With LAK on r2SCAN geometries, we obtain for an In atom (bonded to 6 O; 3.81 Å from the defect) at an O vacancy holding two H (charge 0; as two H on metals; the missing O was bonded to 1 In, 1 Ga and 2 Zn; nearest metals Ga at 1.9 Å, Zn at 2.2 Å, In at 2.4 Å, Zn at 2.5 Å and Ga at 3.5 Å) in amorphous InGaZnO4 (cooled at 3 K/ps) (remark: such values missed their lab check, which had only other elements; a learned potential made the glass) a ¹¹⁵In nuclear quadrupole coupling constant (C_Q) of -144 MHz.

Calculations on an In atom (bonded to 5 O at 2.04 to 2.64 Å) in amorphous phase of In-Ga-Zn-O with 3:1:2 cation stoichiometry (pristine, quenched model 5) with HSE06 on r2SCAN geometries (remark: such values missed their lab check, which had only other elements; a learned potential made the glass; the sign means little, as η is near 1) yield a ¹¹⁵In nuclear quadrupole coupling constant (C_Q) of -317 MHz.

Calculations on an In atom (bonded to 5 O; 3.78 Å from the defect) at an O vacancy holding one H (charge +1; as H on metal; the missing O was bonded to 3 In and 1 Ga; nearest metals In at 2.2 Å, In at 2.3 Å, Zn at 2.8 Å, In at 2.8 Å and Ga at 3.3 Å) in amorphous phase of In-Ga-Zn-O with 4:1:1 cation stoichiometry with DFT (r2SCAN) (remark: such values missed their lab check, which had only other elements; a learned potential made the glass) yield a ¹¹⁵In nuclear quadrupole coupling constant (C_Q) of -156 MHz and a η_Q of 0.41.

Calculations on an In atom (bonded to 6 O at 2.05 to 2.51 Å) in amorphous In-Ga-Zn oxide (In:Ga:Zn = 4:2:3) (defect-free, quenched sample 2) with HSE06 on r2SCAN geometries (remark: such values missed their lab check, which had only other elements; a learned potential made the glass) yield a ¹¹⁵In nuclear quadrupole coupling constant (C_Q) of 339 MHz.

With DFT (r2SCAN), we obtain for an In atom (bonded to 6 O; 2.81 Å from the defect) at interstitial H (charge +1; as a hydroxyl; nearest metals Ga at 2.5 Å, Zn at 2.6 Å, In at 2.8 Å, In at 2.8 Å and In at 3.0 Å) in amorphous phase of In-Ga-Zn-O with 2:2:1 cation stoichiometry (remark: such values missed their lab check, which had only other elements; a learned potential made the glass) a ¹¹⁵In nuclear quadrupole coupling constant (C_Q) of -268 MHz and a η_Q of 0.74.

Calculations on an In atom (bonded to 5 O at 2.05 to 2.23 Å) in amorphous In2O3 (defect-free, quenched sample 3) with LAK on r2SCAN geometries (remark: such values missed their lab check, which had only other elements; a learned potential made the glass) yield a ¹¹⁵In nuclear quadrupole coupling constant (C_Q) of 118 MHz.

With HSE06 on r2SCAN geometries, we obtain for an In atom (bonded to 6 O; to 5 O without the defect; 3.82 Å from the defect) at interstitial H (charge -1; as H on metal; nearest metals In at 1.9 Å, In at 2.1 Å, Ga at 2.2 Å, Zn at 3.0 Å and Zn at 3.1 Å) in amorphous phase of In-Ga-Zn-O with 5:1:3 cation stoichiometry (remark: such values missed their lab check, which had only other elements; a learned potential made the glass; usually not the lowest form at this charge) a ¹¹⁵In nuclear quadrupole coupling constant (C_Q) of -181 MHz.

Calculations on an In atom (bonded to 6 O at 2.13 to 2.26 Å) in amorphous phase of In-Ga-Zn-O with 5:1:6 cation stoichiometry (pristine, quenched model 4) with LAK on r2SCAN geometries (remark: such values missed their lab check, which had only other elements; a learned potential made the glass) yield a ¹¹⁵In nuclear quadrupole coupling constant (C_Q) of 174 MHz.

With DFT (r2SCAN), we obtain for an In atom (bonded to 6 O at 2.03 to 2.30 Å) in amorphous In-Zn oxide (In:Zn = 5:1) (defect-free, quenched sample 1) (remark: such values missed their lab check, which had only other elements; a learned potential made the glass) a ¹¹⁵In nuclear quadrupole coupling constant (C_Q) of -262 MHz and a η_Q of 0.17.

With HSE06 on r2SCAN geometries, we obtain for an In atom (bonded to 6 O at 2.09 to 2.50 Å) in amorphous oxide of In and Zn in the atomic ratio 2:1 (pristine, quenched model 1) (remark: such values missed their lab check, which had only other elements; a learned potential made the glass) a ¹¹⁵In nuclear quadrupole coupling constant (C_Q) of -275 MHz.